At the one-shot HSE06 on r2SCAN+rVV10 orbitals and geometries level, a Pca2_1 Hf$_{0.5}$Zr$_{0.5}$O$_{2}$ (100) slab in vacuum (8 cation layers) (polar axis along c, alternating Hf and Zr planes, 2 H$_{2}$O adsorbed per 26 Å² surface cell on each side) (remark: not checked against measurements) shows an energy relative to the bulk monoclinic (P21/c) phase and free H2O at 0 K of 67.7 meV per cation and an energy of the crystal that it was cut from relative to the bulk monoclinic (P21/c) phase of 66.1 meV per cation.

At the r2SCAN+rVV10 level, an unsupported 5-cation-layer ZrO$_{2}$ (111) slab cleaved from the monoclinic P21/c phase (adsorbate density 4 H$_{2}$O/49 Å² on each face) (remark: not checked against measurements) shows an energy relative to the bulk monoclinic (P21/c) phase and free H2O at 0 K of -50.5 meV per cation.

At the PBEsol on r2SCAN+rVV10 geometries level, a Pbcn HfO$_{2}$ (111) slab in vacuum (5 cation layers) (Miller indices referred to a 4.9 × 5.7 × 5.2 Å cell, 4 H$_{2}$O adsorbed per 48 Å² surface cell on each side) (remark: not checked against measurements) shows an energy relative to the bulk monoclinic (P21/c) phase and free H2O at 0 K of 7.6 meV per cation and an energy of the crystal that it was cut from relative to the bulk monoclinic (P21/c) phase of 133.1 meV per cation.